Calculated properties

diffusion of the N vacancy along the Σ5 (310)[001] symmetric tilt grain boundary in rock-salt ZrN; RPBE (remark: not checked against measurements); defect formation energy at the boundary minus that of the same defect in bulk ZrN -0.32 eV